DFT results

cubic MgO (Fm-3m), C_O defect, charge +2, spin 1, about C2v symmetry, nucleus: Mg with 5 O at 1.90 to 2.16 Å and 1 C at 2.10 Å, 2.1 Å from the atom with the most spin, mean of 2 alike by PBEsol on HSE06 geometries (remark: this charge is never the stable one) => e²qQ/h for ²⁵Mg 8.91 MHz, N↑ − N↓ in the atom's Voronoi cell 0.042 electrons